Computed values

[r²SCAN+rVV10] clean TiN(100), reaction Hhfac → hfac* + H* (by O-H scission, with the H going to the surface's N; Hhfac = hexafluoroacetylacetone (enol)), cell footprint 1.16 nm²: length of the H-N bond created by the reaction, measured in the product = 1.03 Å